crystal; symmetry; system; method; result; experiment
C15 ZrCr2; Fd-3m; -; SCAN+rVV10; density of states within about 0.2 eV of the Fermi level 0.644 states/eV per atom; -
tetragonal Mg2GaSn; I4/mmm; -; WC; "density of states within about 0.2 eV of the Fermi level 0.438 states/eV per atom; mean Fermi velocity 11.59 10⁵ m/s"; -
hexagonal AgZr4InC2; P-6m2; -; GGA-PBEsol; "density of states within about 0.2 eV of the Fermi level 0.615 states/eV per atom; shear modulus (Hill average) 59.59 GPa; Young's modulus (Hill average) 154.3 GPa; elastic constant C11 238.9 GPa; elastic constant C12 86.88 GPa; elastic constant C13 69.61 GPa"; -
orthorhombic PtAg2Cu; Cmmm; in the PtPd2Cu lattice; MS2; "density of states within about 0.2 eV of the Fermi level 0.335 states/eV per atom; mean Fermi velocity 7.915 10⁵ m/s"; -
hexagonal ScCo3B2; P6/mmm; +2% [11-20] uniaxial strain; LDA; "density of states within about 0.2 eV of the Fermi level 0.485 states/eV per atom; energy relative to the unstrained cell 4.138 meV/atom; uniaxial stress, positive in tension 6.408 GPa"; -
rhombohedral Zr3N2; R-3m; +2.4% [1-100] uniaxial strain; rev-vdW-DF2; density of states within about 0.2 eV of the Fermi level 0.516 states/eV per atom; -
tetragonal Ta3W2Co; P4/mmm; -; WC; density of states within about 0.2 eV of the Fermi level 0.852 states/eV per atom; -
AuCu3; P63/mmc; -; mBEEF; density of states within about 0.2 eV of the Fermi level 0.308 states/eV per atom; -
tetragonal CoNi2Al3; P4/mmm; -; r²SCAN+rVV10; density of states within about 0.2 eV of the Fermi level 0.447 states/eV per atom; -
AlZnSn; P63mc; -; AM05; density of states within about 0.2 eV of the Fermi level 0.346 states/eV per atom; -
tetragonal perovskite SrRuO3; I4/mcm; +2% uniaxial deformation along [001], cell otherwise fixed; AM05; "density of states within about 0.2 eV of the Fermi level 0.553 states/eV per atom; spin polarisation near the Fermi level -12.22 %; largest spin moment on one atom 1.141 μB"; unstrained SrRuO3 (perovskite, Pnma): ordered moment = 1.4 μB (for Ru, neutron diffraction)
A15-type V3Ge; -; shear strain of +3.6% between the [001] and [110] directions; HSE; "density of states within about 0.2 eV of the Fermi level 0.877 states/eV per atom; energy relative to the unstrained cell 1.110 meV/atom; shear stress 1.712 GPa"; -